Computed values

r²SCAN+rVV10 run on bare Cu(111), surface Cu atom (bonded to 9 Cu, and to O of the adsorbate; 0.1 Å above the adsorbate-free surface's top heavy atom) beside intact adsorbed BuOH, coverage 1.14 per nm² finished: Cu-Cu bond length (min) = 2.53 Å, maximum bond distance r_max(Cu–Cu) = 2.56 Å, Cu–O bond length to the adsorbate = 2.17 Å